First-principles data

MACE-MPA-0 (machine-learned potential) predicts that tetragonal Sn₂Ti₂Sc₂N (space group I4/mmm) (remark: without LO-TO splitting) has a maximum zone-center phonon frequency (no LO-TO splitting) of 328 cm^-1. SevenNet-0 (machine-learned potential) gives tetragonal Ti₄HfN₄ (space group I4/m) (remark: without LO-TO splitting) a maximum zone-center phonon frequency (no LO-TO splitting) of 513 cm^-1.